Simulation summary

a-InGaZnO$_{4}$ model prepared by cooling at 3 K/ps, Zn atom (neighbours O at 1.98, 2.00, 2.01 and 2.09 Å; H at 1.81 Å; nearest metal Zn at 2.78 Å; 1.81 Å from the defect) at interstitial H (charge 0; as H on metal; nearest metals Zn at 1.8 Å, Zn at 1.9 Å, In at 2.5 Å, Ga at 2.8 Å and Zn at 3.4 Å)
functional: DFT (r2SCAN)
remark: a learned potential made the glass; the structure isn't a minimum in HSE06; the isotropic part lacks core polarization; this form is never the stable one in HSE06
a$_{iso}$(⁶⁷Zn): -38.6 MHz
smallest-magnitude ⁶⁷Zn A-tensor principal component: -23.5 MHz
principal ⁶⁷Zn hyperfine coupling constant of intermediate magnitude: -37.8 MHz
principal ⁶⁷Zn hyperfine coupling constant of largest magnitude: -54.5 MHz